Simulation summary

At the HISS level, interstitial O at the interfaces of SiO₂ with both polar surfaces of 4H-SiC (4.6 Å inside 4H-SiC at interface 1 with SiO₂ (Si face, (0001)), bonds to 1 C plus 1 Si in the 0 charge state and to 3 Si in the -2 charge state) (remark: one site in one model; a charge may be bound only by the small cell; the same calculation in HSE06 missed its lab check) shows an effective correlation energy U_eff at charge state -1 of -1.30 eV.